rev-vdW-DF2 gives RuCl2(CO)3(ads) on B-precovered Ru(0001) with an B areal density of 23.6 × 10^14 cm⁻² (1.02 nm² cell) (remark: the surface itself rearranges; the layer has a lower arrangement that the search missed; the search may have missed a lower arrangement of the layer) an adsorbate net charge from Bader charge analysis of -0.59 e, an adsorption-induced work function change of -0.47 eV and a harmonic ν_max of the adsorbate of 2060 cm-1.